DFT results

When Pd4GaAl4 (No. 166) is calculated with PBEsol, the E_f is -0.79 eV/atom.

We ran r2SCAN on LiCu4Sb (No. 216) and found that its E_f is -0.12 eV/atom.